DFT results

Task: estimate the rVV10 result for Mo-site W (next to 5 Se and 1 Te) in NbMo3Se7Te (P1, no. 1) (1 in every 6 substituted).
Answer: density of states N(E) averaged over approximately EF ± 0.4 eV 0.415 states/eV per atom

Task: estimate the r2SCAN+D3(BJ) result for a neutral Cl-site vacancy (site 3 of 3) in TaCl4 (tantalum(IV) chloride) (C2/m, no. 12) (cell size N_atoms = 40).
Answer: mean outward NN displacement Δr around the defect 0.350 Å and maximum atomic displacement in the host lattice 0.354 Å

Q: What does DFT (LDA) give for Rb3OI (P63/mmc, no. 194) (remark: doubtful: it includes the strain energy of another functional's geometry)?
A: The ΔHf is -1.43 eV atom⁻¹.

Q: What does DFT (r2SCAN) give for Ti-site Ta in L12 TiPt3 (Pm-3m, no. 221) (1 in every 8 substituted)?
A: The energy of substitution is 1.10 eV.

Task: estimate the DFT (PBEsol) result for Sb-site Bi in Ca5Sb3 (P63/mcm, no. 193) (1 in every 12 substituted).
Answer: density of states N(E) averaged over approximately EF ± 0.4 eV 0.321 states/eV per atom

Q: What does PET-MAD-S 1.6 (machine-learned potential) give for the (0001) surface plane of Mg2PdAl (P63/mmc, no. 194) (d_slab = 4.3 Å)?
A: The surface formation energy is 0.89 J m⁻².

Task: estimate the DFT (r2SCAN) result for Sn2GeSi4C3 (Cm, no. 8).
Answer: cell volume per atom 15.4 Å3/atom

Task: estimate the r2SCAN+D3(BJ) result for the (100) surface plane of Y5PtSe4 (I4/mmm, no. 139) (d_slab = 8.0 Å) (remark: doubtful: it includes the strain energy of another functional's geometry).
Answer: surface formation energy 1.30 J m⁻²

Task: estimate the hybrid DFT (HSE06) result for the (010) surface plane of Ba3MoO6 (C2/m, no. 12) (d_slab = 12.1 Å) (remark: doubtful: the cells may differ in a second way, such as a distortion that only some of them made, so their differences needn't come from the stated change).
Answer: calculated bandgap 3.79 eV

Task: estimate the HSE06+D3(BJ) result for a neutral S-site vacancy (site 2 of 7) in W3VS7Se (Pm, no. 6) (vs. pure elements, 24 atoms/cell) (remark: doubtful: it includes the strain energy of another functional's geometry).
Answer: ΔEf 4.06 eV

Q: What does hybrid DFT (HSE06) give for a neutral Si vacancy in Sc4Ga3Si (Pmm2) (32-atom cell)?
A: The density of states N(E) averaged over approximately EF ± 0.4 eV is 0.604 states/eV per atom.

Task: estimate the DFT (PBEsol) result for the (110) surface plane of MgVRu2 (P4/mmm, no. 123) (d_slab = 8.4 Å).
Answer: density of states N(E) averaged over approximately EF ± 0.2 eV 0.869 states/eV per atom

Q: What does DFT (r2SCAN) give for C-site B (next to 3 Mo and 3 Ti) in Ti2MoC2Si (P-6m2, no. 187) (1 in every 16 substituted)?
A: The unit cell dimension a is 3.079 Å, the length of lattice vector c is 17.42 Å, the average distance from the dopant site to its 6 nearest neighbors is 2.182 Å and the relative change in volume per atom is 0.290 %.

Task: estimate the DFT (r2SCAN) result for CsTbS2 (R-3m, no. 166).
Answer: largest local spin magnetic moment μ_spin 5.809 μ_B

Q: What does hybrid DFT (HSE06) give for the (10-11) surface plane of ScCr6Ge6 (P6/mmm, no. 191) (d_slab = 11.5 Å)?
A: The calculated bandgap is 0.00 eV.

Task: estimate the hybrid DFT (HSE06) result for a neutral Te vacancy (site 4 of 4) in a sheet of Ga6Te4SeS (60-atom cell, from the pure elements).
Answer: ΔEf 2.36 eV